crystal; space group; case; theory; remark; result
KNiPS4; P42/mnm; -; r2SCAN+rVV10; -; "avg. on-site spring constant k of K 27 N/m; avg. on-site spring constant k of Ni 211 N/m; avg. on-site spring constant k of P 391 N/m; avg. on-site spring constant k of S 165 N/m"
chalcopyrite MgSnSb₂; -; at 300 K; r2SCAN+rVV10; -; "wavenumber below which modes carry 50% of the heat in a polycrystal with 100 nm grains 37 1/cm; wavenumber below which modes carry 90% of the heat in a polycrystal with 100 nm grains 79 1/cm"
La2 O4; Amm2; -; r2SCAN; without LO-TO splitting; highest optical phonon frequency at Γ 841 1/cm
Au2 K1 O4; I4₁/a; -; r2SCAN; -; "root-mean-square displacement of K along one axis at 298 K 0.127 angstrom; root-mean-square displacement of Au along one axis at 298 K 0.085 angstrom; root-mean-square displacement of O along one axis at 298 K 0.109 angstrom"